DFT results

crystal  symmetry  case  functional  electron affinity [eV]
KIrS2  R3m  (11-20)-oriented surface, t_film = 16.6 Å  DFT (r2SCAN)  2.8
Cd3Zn2Se2Te3  Imm2  (100) surface, 4.3 Å film  hybrid DFT (HSE06)  3.3
In3GaAl2N6  C2  (1 0 0)-oriented surface, t_film = 14.9 Å  hybrid DFT (HSE06)  3.9
Sr2BiI  -  (11-20)-oriented film, approximately 10 Å thick, indexed in the ordered unit cell, with As on the outermost Bi sites  DFT (r2SCAN)  2.1